DFT results

| compound | symmetry | functional | remark | result |
|---|---|---|---|---|
| Ag3Au4Sn | I4/mmm | r²SCAN | - | mean Ag Bader volume 16.1 Å3; mean Au Bader volume 19.9 Å3; mean Sn Bader volume 17.5 Å3 |
| Zr4O | Pm-3m | r²SCAN | - | density of states at the Fermi level 0.66 per eV per atom |
| CaAu2GaSn | P4/nmm | r²SCAN | - | density of states at the Fermi level 0.40 per eV per atom |
| BaCd2Ti2O7 | Imm2 | r²SCAN | - | mean net atomic charge of Ba from Bader analysis 1.62 e; mean net atomic charge of Cd from Bader analysis 1.28 e; mean net atomic charge of Ti from Bader analysis 2.28 e; mean net atomic charge of O from Bader analysis -1.25 e |
| IrAuSn2 | P-3m1 | r²SCAN | - | volume per atom 21.0 Å3/atom |
| CsNd2CuSe4 | Cmcm | r2SCAN+rVV10 | - | DOS effective mass md* of the conduction band 0.75 m_e; effective density of states in the conduction band at 300 K 1.6e+19 cm^-3; E_CB2 − E_CB1 0.00 eV; hole effective mass 1.3 m_e; hole density-of-states effective mass 1.4 m_e; effective density of states at the valence band edge at 300 K 4.2e+19 cm^-3 |
| Sc11Mg9Zn4 | Cmmm | r²SCAN | - | unscreened plasma frequency 2.47 eV; rms electron group velocity at EF 2.51 ×10⁵ m/s; resistivity–mean free path product (ρλ) 22.3 ×10⁻¹⁶ Ω m²; ħω_p,min 1.96 eV; largest principal plasma frequency 3.19 eV; ρλ along the most favorable axis 14.1 ×10⁻¹⁶ Ω m² |
| CeAsO3 | P2_1/c | r2SCAN+U | - | incompressibility 94 GPa |
| Pr2(HPO3)3·H2O | P2_1/c | r²SCAN | 4f levels left out | band-gap shift per unit pressure 27.2 meV/GPa; calculated band-gap deformation potential dE_g/d ln V -1.39 eV; calculated volume deformation potential of the minimum direct band gap -1.41 eV; bulk modulus 51.2 GPa |
| Hf2Nb4In3C3 | C2/c | r²SCAN | - | density of states at the Fermi level 0.32 per eV per atom |
| NiPdSn | P2_1/m | r²SCAN | - | volume-normalised absorption cross-section of a small spherical particle in water over 400–700 nm 19 μm²/μm³; volume-normalised absorption cross-section of a small spherical particle in water over 700–1350 nm 4.4 μm²/μm³ |
| MnCu5 | C2/m | r²SCAN | - | mean Mn Bader volume 11.1 Å3; mean Cu Bader volume 12.2 Å3 |
| Ca12Bi4N3Se | Im-3m | r2SCAN+rVV10 | - | interband part of Im ε(ω) at a photon energy of 3 eV 9.9; interband part of Im ε(ω) at a photon energy of 5 eV 6.6 |
| K2Sr3I8 | C2/m | r2SCAN+rVV10 | - | calculated direct gap Eg^dir 4.63 eV; bandgap calculated with spin–orbit coupling (SOC) 4.33 eV |
| Ba6In2NF | Fm-3m | r2SCAN+rVV10 | - | mean net atomic charge of Ba from Bader analysis 1.11 e; mean net atomic charge of In from Bader analysis -1.94 e; mean net atomic charge of N from Bader analysis -1.86 e; mean net atomic charge of F from Bader analysis -0.91 e |
| V2Co3Pt | Cmmm | r²SCAN | - | NN V–Co separation 2.52 Å; NN Co–Pt separation 2.56 Å |
| Y2VZnN | P4/mmm | r²SCAN | - | density of states at the Fermi level 0.29 per eV per atom |
| SrYGa | Pnma | r2SCAN + SOC | - | valence-band spin splitting 0.00 meV; linear-in-k valence-band spin-splitting parameter 0.00 eV Å; conduction-band spin splitting 0.00 meV; spin-splitting parameter α of the conduction band 0.00 eV Å |
| Na2AgBr2Cl | I4/mmm | r2SCAN+rVV10 | - | NN Na–Cl separation 2.71 Å; NN Ag–Br separation 2.79 Å |
| ScMg6Zr | P4/mmm | r²SCAN | - | incompressibility 50 GPa |
| Fr2Rb2OAt2 | I4/mmm | r2SCAN + SOC | - | valence-band spin splitting 0.00 meV; linear-in-k valence-band spin-splitting parameter 0.00 eV Å; conduction-band spin splitting 0.00 meV; spin-splitting parameter α of the conduction band 0.00 eV Å |
| CsRb2PaO4 | C2/m | r²SCAN | - | principal EFG component Vzz at the Cs site -28.8 ×10²¹ V/m²; (Vxx − Vyy)/Vzz at the Cs site 0.41; size of the Cs NMR quadrupolar coupling CQ 2.39 MHz; highest nuclear quadrupole resonance frequency of cesium 0.503 MHz; principal EFG component Vzz at the Rb site -7.21 ×10²¹ V/m²; (Vxx − Vyy)/Vzz at the Rb site 0.69 |
| FeNi15Ge4 | P4/mmm | r²SCAN | - | unscreened plasma frequency 1.96 eV; rms electron group velocity at EF 1.89 ×10⁵ m/s; resistivity–mean free path product (ρλ) 31.0 ×10⁻¹⁶ Ω m²; ħω_p,min 1.34 eV; largest principal plasma frequency 2.21 eV; ρλ along the most favorable axis 25.2 ×10⁻¹⁶ Ω m² |
| Mg2CrTaN4 | P2/m | r²SCAN | - | B/G 1.30; longitudinal wave speed cL 7.85 km/s; transverse speed of sound 4.84 km/s; vm 5.34 km/s; T_Debye 739 K; κph,min 2.1 W m⁻¹ K⁻¹ |